Computed values

According to r2SCAN, As1 C2 Nb4 Sb1 in P-6m2, hexagonal has a Nb–C nearest-neighbor distance of 2.21 Å, a Nb–As nearest-neighbor distance of 2.67 Å and a Nb–Sb nearest-neighbor distance of 2.91 Å.
According to r2SCAN, Al2 Mg1 Ti1 in P4/mmm, tetragonal has a Mg–Al nearest-neighbor distance of 2.86 Å and a Ti–Al nearest-neighbor distance of 2.86 Å.
According to r2SCAN, AgTaWO6 in R3 has a W–O nearest-neighbor distance of 1.83 Å, a Ta–O nearest-neighbor distance of 1.90 Å and an Ag–O nearest-neighbor distance of 2.44 Å.
According to r2SCAN, Al1 Pt5 Zr1 in P4/mmm, tetragonal has a Pt–Al nearest-neighbor distance of 2.52 Å and a Zr–Pt nearest-neighbor distance of 2.83 Å.